Simulation summary

When Sr2Sb2O7 (Imma) (-2.4% biaxial strain in the (001) plane) is calculated with optB86b-vdW, the theoretical bandgap energy is 1.91 eV. As measured, unstrained Sr2Sb2O7 (weberite, Imma) has a band gap of 4.0 eV.